## (010) ordered GeS0.2Te0.8 surface in Cm, 6.1 Å film
DFT (LDA) results
E_surf: 0.53 J m⁻²